Calculations on Rb2KTcO4 (I-4) with LDA (remark: doubtful: it includes the strain energy of another functional's geometry) yield a formation energy of -1.82 eV per atom.